DFT results

Within r²SCAN, ZnS [P3m1] (remark: signs depend on the cell's orientation) is found to have a d15 coefficient of -2.2 pC/N, a d22 coefficient of -0.8 pC/N, a d31 coefficient of -0.9 pC/N and a d33 coefficient of 1.6 pC/N.
Within r²SCAN, CuZnGaSe3 [#8] (remark: signs depend on the cell's orientation) is found to have a d11 coefficient of 0.4 pC/N, a d12 coefficient of -0.9 pC/N, a d13 coefficient of 0.3 pC/N, a d15 coefficient of 0.1 pC/N, a d24 coefficient of 0.7 pC/N and a d26 coefficient of -1.9 pC/N.
CaLaAsS [#160] was studied in r²SCAN+rVV10 and r²SCAN (remark: signs depend on the cell's orientation), where its d15 coefficient equals -0.4 pC/N, its d22 coefficient equals 0.4 pC/N, its d31 coefficient equals 1.3 pC/N and its d33 coefficient equals -1.7 pC/N.
Within r²SCAN, GeB4O7 [#31] (remark: signs depend on the cell's orientation) is found to have a d15 coefficient of 3.2 pC/N, a d24 coefficient of 7.9 pC/N, a d31 coefficient of 0.9 pC/N, a d32 coefficient of 2.4 pC/N and a d33 coefficient of 0.8 pC/N.
Within r²SCAN, CaGeSeO6 [#149] (remark: signs depend on the cell's orientation) is found to have a d14 coefficient of -0.5 pC/N and a d22 coefficient of 0.7 pC/N.
Within r²SCAN, SrGaGeH [#156] (remark: signs depend on the cell's orientation) is found to have a d15 coefficient of 4.1 pC/N, a d22 coefficient of 1.1 pC/N, a d31 coefficient of -1.8 pC/N and a d33 coefficient of 1.3 pC/N.
Within r²SCAN and PBEsol+U, Nd4MnOSe6 [#186] (remark: signs depend on the cell's orientation) is found to have a d15 coefficient of -17.3 pC/N, a d31 coefficient of -0.2 pC/N and a d33 coefficient of -2.2 pC/N.
NiMn2SnO6 [#1] was studied in r²SCAN+U and HSE06 (remark: signs depend on the cell's orientation), where its d11 coefficient equals -0.1 pC/N, its d12 coefficient equals -0.6 pC/N, its d13 coefficient equals 0.2 pC/N, its d14 coefficient equals 2.7 pC/N, its d15 coefficient equals 0.1 pC/N and its d16 coefficient equals -2.6 pC/N.
ordered BaHf0.5Ti0.5O3 [#99] was studied in r²SCAN (remark: signs depend on the cell's orientation), where its d15 coefficient equals 7.8 pC/N, its d31 coefficient equals -1.7 pC/N and its d33 coefficient equals 9.9 pC/N.
Within r²SCAN, KHC4O4Cl2 [#1] (remark: signs depend on the cell's orientation) is found to have a d31 coefficient of 3.7 pC/N, a d32 coefficient of -0.2 pC/N, a d33 coefficient of -12.4 pC/N, a d34 coefficient of -5.9 pC/N, a d35 coefficient of -0.6 pC/N and a d36 coefficient of -6.2 pC/N.
LiZnN [#216] was studied in r²SCAN (remark: signs depend on the cell's orientation), where its d14 coefficient equals 4.0 pC/N.
Within r²SCAN+rVV10 and r²SCAN, ordered Mg0.125Cd0.875Te [#216] (remark: signs depend on the cell's orientation) is found to have a d14 coefficient of 5.3 pC/N.
Within r²SCAN+U and HSE06, MoO(PO4) [#9] (remark: signs depend on the cell's orientation) is found to have a d11 coefficient of 1.0 pC/N, a d12 coefficient of -3.0 pC/N, a d13 coefficient of 7.3 pC/N, a d15 coefficient of 11.3 pC/N, a d24 coefficient of -0.3 pC/N and a d26 coefficient of -0.1 pC/N.
Co3CrSe4 [#215] was studied in r²SCAN+U and HSE06 (remark: signs depend on the cell's orientation), where its d11 coefficient equals 11.0 pC/N, its d12 coefficient equals 5.9 pC/N, its d13 coefficient equals -1.2 pC/N, its d15 coefficient equals 33.5 pC/N, its d24 coefficient equals -0.4 pC/N and its d26 coefficient equals -7.4 pC/N.
Within r²SCAN+rVV10 and r²SCAN, CuAlTe2 [#122] (remark: signs depend on the cell's orientation) is found to have a d14 coefficient of -0.8 pC/N and a d36 coefficient of -0.6 pC/N.
CdZnTe2 [Cm] was studied in r²SCAN+rVV10 and r²SCAN (remark: signs depend on the cell's orientation), where its d11 coefficient equals 0.4 pC/N, its d12 coefficient equals 0.5 pC/N, its d13 coefficient equals -0.1 pC/N, its d15 coefficient equals -2.1 pC/N, its d24 coefficient equals 2.1 pC/N and its d26 coefficient equals 2.5 pC/N.
Cu2HgSiTeS3 [Cm] was studied in r²SCAN (remark: signs depend on the cell's orientation), where its d11 coefficient equals 0.1 pC/N, its d12 coefficient equals 0.3 pC/N, its d13 coefficient equals -2.0 pC/N, its d15 coefficient equals 9.2 pC/N, its d24 coefficient equals -23.7 pC/N and its d26 coefficient equals -2.2 pC/N.
chalcopyrite In0.5Ga0.5P was studied in r²SCAN (remark: signs depend on the cell's orientation), where its d14 coefficient equals -0.8 pC/N and its d36 coefficient equals -0.9 pC/N.
ordered Sr0.5Ca0.5Se0.5S0.5 [#160] was studied in r²SCAN+rVV10 and r²SCAN (remark: signs depend on the cell's orientation), where its d15 coefficient equals 0.6 pC/N, its d22 coefficient equals -0.5 pC/N, its d31 coefficient equals 0.3 pC/N and its d33 coefficient equals -0.2 pC/N.
Within r²SCAN, SrMgH4 [#36] (remark: signs depend on the cell's orientation) is found to have a d15 coefficient of -1.7 pC/N, a d24 coefficient of 7.7 pC/N, a d31 coefficient of 9.6 pC/N, a d32 coefficient of 2.9 pC/N and a d33 coefficient of -19.3 pC/N.
Within r²SCAN, ordered Sr0.5Ca0.5CrO4 [#119] (remark: signs depend on the cell's orientation) is found to have a d15 coefficient of 3.9 pC/N and a d31 coefficient of 0.3 pC/N.
Within r²SCAN and HSE06, Ca3Fe2N4 [#44] (remark: signs depend on the cell's orientation) is found to have a d15 coefficient of 12.8 pC/N, a d24 coefficient of -7.6 pC/N, a d31 coefficient of 9.1 pC/N, a d32 coefficient of -12.7 pC/N and a d33 coefficient of 9.2 pC/N.
Within r²SCAN+rVV10 and r²SCAN, La2Se2S [Cmc21] (remark: signs depend on the cell's orientation) is found to have a d15 coefficient of -3.0 pC/N, a d24 coefficient of -2.3 pC/N, a d31 coefficient of -8.5 pC/N, a d32 coefficient of -1.6 pC/N and a d33 coefficient of 11.7 pC/N.
Tl2MnSnTe4 [#121] was studied in r²SCAN+rVV10 and PBEsol+U (remark: signs depend on the cell's orientation), where its d14 coefficient equals 4.5 pC/N and its d36 coefficient equals 3.1 pC/N.
Within r²SCAN+rVV10 and r²SCAN, wurtz-stannite AgCd2GaSe4 (remark: signs depend on the cell's orientation) is found to have a d15 coefficient of 10.7 pC/N, a d24 coefficient of 10.9 pC/N, a d31 coefficient of 3.2 pC/N, a d32 coefficient of 4.2 pC/N and a d33 coefficient of -6.4 pC/N.
YAlO3 [#26] was studied in r²SCAN (remark: signs depend on the cell's orientation), where its d15 coefficient equals 3.0 pC/N, its d24 coefficient equals 9.5 pC/N, its d31 coefficient equals -16.9 pC/N, its d32 coefficient equals 14.6 pC/N and its d33 coefficient equals 21.7 pC/N.
Within r²SCAN+U and HSE06, InSnMoO6 [P42nm] (remark: signs depend on the cell's orientation) is found to have a d15 coefficient of 1.2 pC/N, a d31 coefficient of 0.2 pC/N and a d33 coefficient of -1.0 pC/N.
Co3Fe(PO4)4 [#6] was studied in r²SCAN+U and HSE06 (remark: signs depend on the cell's orientation), where its d31 coefficient equals -2.4 pC/N, its d32 coefficient equals 0.6 pC/N, its d33 coefficient equals 3.1 pC/N and its d35 coefficient equals 2.8 pC/N.
LiFeSiO4 [Pc] was studied in r²SCAN+U and HSE06 (remark: signs depend on the cell's orientation), where its d31 coefficient equals 1.0 pC/N, its d32 coefficient equals -0.8 pC/N, its d33 coefficient equals 0.1 pC/N and its d35 coefficient equals 4.2 pC/N.
CuAlSeS [#24] was studied in r²SCAN (remark: signs depend on the cell's orientation), where its d14 coefficient equals -1.8 pC/N, its d25 coefficient equals -1.9 pC/N and its d36 coefficient equals -1.7 pC/N.
ScZrMoO6 [#102] was studied in r²SCAN+U and HSE06 (remark: signs depend on the cell's orientation), where its d15 coefficient equals -0.6 pC/N, its d31 coefficient equals -0.6 pC/N and its d33 coefficient equals 1.1 pC/N.
Within r²SCAN+rVV10 and r²SCAN, MgAl2TeSe3 [#1] (remark: signs depend on the cell's orientation) is found to have a d31 coefficient of -1.1 pC/N, a d32 coefficient of 2.6 pC/N, a d33 coefficient of -1.6 pC/N, a d34 coefficient of 0.7 pC/N, a d35 coefficient of -1.7 pC/N and a d36 coefficient of 7.8 pC/N.